MnNb$_2$ [I4/mmm] | PBEsol | average volume per atom: 15.2 Å³/atom